- amorphous indium-zinc oxide (1:5 In:Zn), O atom (neighbours Zn at 1.99 Å (which has 5 O), Zn at 2.00 Å (4 O), Zn at 2.01 Å (4 O), Zn at 2.03 Å (4 O)), pristine, quenched model 3, 1 eV broadening, energies calibrated against the measured ZnO peak: r2SCAN with half a core hole (remark: not checked against measurements; a learned potential made the glass) O K-edge absorption cross section at the 1st of 2 peaks 1.39 Mb, O K-edge XANES peak height (absolute cross section, 2nd of 2 peaks) 0.52 Mb
- monoclinic HfO2 (P21/c), Sc on Hf's site next to a vacancy of O, charge +2, spin 1/2, on the O site with 3 Hf at a mean 2.08 Å, about C1 symmetry, nucleus: Hf with 7 O at 2.03 to 2.23 Å, 2.19 Å from the atom with the most spin: r2SCAN on HSE06 geometries net spin within the atom's Voronoi cell -0.009 electrons
- AlMo$_3$ (Pm$\bar{3}$n, no. 223), silicon diffusing by the vacancy mechanism, starting from Si_Mo + V_Mo, lowest-energy pair with Si moved to the Al site: r2SCAN (remark: not checked against measurements; an upper bound; activation energies built on it missed their lab check) 3D migration barrier 2.91 eV, highest saddle-point energy for solute jumps, relative to the most stable solute–vacancy pair 2.20 eV
- scission of surface-bound CF$_3$C(O)CCO into surface-bound CC(CF$_3$)O and CO on Rh(100): harmonic transition-state theory on r2SCAN+rVV10//rev-vdW-DF2 (remark: the same calculation in rev-vdW-DF2 missed its lab check on barriers) log10 k$_{fwd}$ (s⁻¹) at 200 °C 7.8, log10 k$_{fwd}$ (s⁻¹) at 300 °C 8.8, log10 k$_{fwd}$ (s⁻¹) at 400 °C 9.4, common logarithm of the rate constant of the back reaction in s⁻¹ per site, at 300 °C and unit coverages 1.0
- α-cristobalite SiO$_2$(101) at a surface fluorine coverage of 4.9 nm⁻², C atom (in C2H6N; bonded to 3 H and N; one of 2 alike) of reacted ZrCp(NMe2)3 (split into C9H17FN2Zr (with F from the slab, with no bond to the surface) and C2H6N (on Si)), areal coverage of 0.61 per square nanometer: HSE06 ΔSCF on r2SCAN+rVV10 geometries (remark: not checked against measurements; other products may be lower) ΔBE(C 1s) relative to C bound to 3 H and N in CpZr(NMe2)3 vapor 0.46 eV
- diffusion of subsurface H toward the Si-terminated TaSi$_2$(10$\bar{1}$2) surface, most weakly bound H of a 9.8 atoms/nm² adlayer (10 per cell), others left on the surface, from its most stable site ≤2.15 Å deep to the most stable surface site, no tunneling: r2SCAN+rVV10 + harmonic transition-state theory on rescaled rev-vdW-DF2 geometries and vibrations (remark: not checked against measurements; metastable, as a structure with another adatom moved lies lower) lg(k/s⁻¹) at 200 °C 10.7, lg(k/s⁻¹) at 300 °C 11.1, lg(k/s⁻¹) at 400 °C 11.5
- MgO(111) hydroxylated to 13.1 bridging OH per nm², band of the symmetric N-C stretch of CH3 bonded to N (3 modes per cell) at the reacting site after the step O-H* + Hf(NMe2)4 → O-Hf(NMe2)3* + HNMe2, simulation cell of 0.9 nm²: r2SCAN+rVV10 (remark: the product may have lower forms) average interatomic distance in the bonds that stretch 1.448 Å, Cartesian interatomic force constant along the bond 19.8 eV/Å², contrib. of named motion to band 80 %
- short-circuited Ni/PbZr$_{0.5}$Ti$_{0.5}$O$_3$/Ni heterostructure (tetragonal P4mm film, all layers (001)-oriented), 16 cation planes thick, ending in (Zr,Ti)O2 below and PbO above, ordered alloy, fcc Ni strained to fit the film, single domain, at the top electrode: r2SCAN+rVV10 (remark: this method missed its lab check; an interface reacted; carriers spilled into the film in r2SCAN+rVV10, so barriers and fields reflect a pinned band edge, not the interface; includes any change in the interface's bonding) n-type Schottky barrier for P away from the electrode relative to P toward it -0.01 eV, screening length λ$_{eff}$ 0.000 Å